Computed values

gaseous Mo(PH3)⁻, sextet, anion of: (phosphine)molybdenum by PBE0-D3(BJ)//ωB97X-D3(BJ) (remark: the ion is at best metastable) -> electronic energy of the octet relative to the sextet 0.25 eV